Ca2BiMnO6 in Cmc21 | r2SCAN+U | effective density of states in the valence band at 300 K 2.4e+20 cm⁻³ | valence-band separation E$_{v1}$ − E$_{v2}$ within the VBM spin channel 0.00 eV | energy distance to the opposite-spin VBM 0.34 eV
monoclinic CrNbMoO₆ in C2/c | r2SCAN+U | effective density of states in the valence band at 300 K 8.2e+19 cm⁻³ | valence-band separation E$_{v1}$ − E$_{v2}$ within the VBM spin channel 0.08 eV | energy distance to the opposite-spin VBM 1.70 eV
Rb$_{2}$CrBrCl$_{3}$ in Aea2 | r2SCAN+U+rVV10 | effective density of states in the valence band at 300 K 2.6e+20 cm⁻³ | valence-band separation E$_{v1}$ − E$_{v2}$ within the VBM spin channel 0.13 eV | energy distance to the opposite-spin VBM 2.34 eV
C$_{6}$H$_{6}$CuN$_{8}$O$_{4}$ in P2$_{1}$/c | r2SCAN+rVV10 | effective density of states in the valence band at 300 K 1.8e+21 cm⁻³ | valence-band separation E$_{v1}$ − E$_{v2}$ within the VBM spin channel 0.00 eV | energy distance to the opposite-spin VBM 0.55 eV
Cs2U3MoO12 in R-3m | r2SCAN+U | effective density of states in the valence band at 300 K 4.1e+19 cm⁻³ | valence-band separation E$_{v1}$ − E$_{v2}$ within the VBM spin channel 0.00 eV | energy distance to the opposite-spin VBM 1.51 eV
Li2CdNiF6 in R3 | r2SCAN+U | effective density of states in the valence band at 300 K 2.5e+21 cm⁻³ | valence-band separation E$_{v1}$ − E$_{v2}$ within the VBM spin channel 0.00 eV | energy distance to the opposite-spin VBM 0.06 eV
Li$_{3}$V(HPO$_{4}$)(PO$_{4}$)(OH) in C2/m | r2SCAN+U | effective density of states in the valence band at 300 K 1.2e+21 cm⁻³ | valence-band separation E$_{v1}$ − E$_{v2}$ within the VBM spin channel 0.00 eV | energy distance to the opposite-spin VBM 1.62 eV
CuIrF$_{6}$ in P$\bar{1}$ | r2SCAN | effective density of states in the valence band at 300 K 3.3e+20 cm⁻³ | valence-band separation E$_{v1}$ − E$_{v2}$ within the VBM spin channel 0.08 eV | energy distance to the opposite-spin VBM 0.32 eV
KHgCoCl6 in C2 | r2SCAN+U+rVV10 | effective density of states in the valence band at 300 K 4.5e+20 cm⁻³ | valence-band separation E$_{v1}$ − E$_{v2}$ within the VBM spin channel 0.03 eV
PbMnCl$_{6}$ in C2/c | r2SCAN+U+rVV10 | effective density of states in the valence band at 300 K 1.7e+20 cm⁻³ | valence-band separation E$_{v1}$ − E$_{v2}$ within the VBM spin channel 0.00 eV | energy distance to the opposite-spin VBM 0.05 eV
Na$_{3}$Tl$_{3}$CoF$_{8}$ in R$\bar{3}$m | r2SCAN+U | effective density of states in the valence band at 300 K 1.2e+21 cm⁻³ | valence-band separation E$_{v1}$ − E$_{v2}$ within the VBM spin channel 0.00 eV | energy distance to the opposite-spin VBM 0.74 eV
C$_{4}$H$_{4}$Mn$_{3}$O$_{10}$P$_{2}$ in P$\bar{1}$ | r2SCAN+U+rVV10 | effective density of states in the valence band at 300 K 6.1e+20 cm⁻³ | valence-band separation E$_{v1}$ − E$_{v2}$ within the VBM spin channel 0.01 eV | energy distance to the opposite-spin VBM 0.37 eV
Na3PaNp3S8 in R-3m | r2SCAN | effective density of states in the valence band at 300 K 5.1e+20 cm⁻³ | valence-band separation E$_{v1}$ − E$_{v2}$ within the VBM spin channel 0.55 eV | energy distance to the opposite-spin VBM 2.51 eV
Cr$_{2}$TcAsO$_{6}$ in P1 | r2SCAN+U | effective density of states in the valence band at 300 K 3.7e+20 cm⁻³ | valence-band separation E$_{v1}$ − E$_{v2}$ within the VBM spin channel 0.88 eV | energy distance to the opposite-spin VBM 0.52 eV
FrTcF$_{6}$ in R$\bar{3}$m | r2SCAN | effective density of states in the valence band at 300 K 1.1e+21 cm⁻³ | valence-band separation E$_{v1}$ − E$_{v2}$ within the VBM spin channel 0.00 eV | energy distance to the opposite-spin VBM 2.64 eV
La$_{6}$NiGe$_{2}$S$_{14}$ in P3 | r2SCAN | effective density of states in the valence band at 300 K 1.8e+20 cm⁻³ | valence-band separation E$_{v1}$ − E$_{v2}$ within the VBM spin channel 0.03 eV | energy distance to the opposite-spin VBM 0.12 eV